{"compound": "Mo(N(CH3)2)4 adsorbed on Si-terminated tetragonal MoSi2(112) precovered with 6.1 Cl per nm²", "system": "1.65 nm² cell", "method": "rev-vdW-DF2", "remark": "the surface itself rearranges; includes a transfer of charge that depends on the cell, and is probably overstated; the search may have missed a lower arrangement of the layer; may include a further rebuilding of the surface", "longest Mo-N bond length in the adsorbate [Å]": 1.95, "longest C-N bond length in the adsorbate [Å]": 1.47}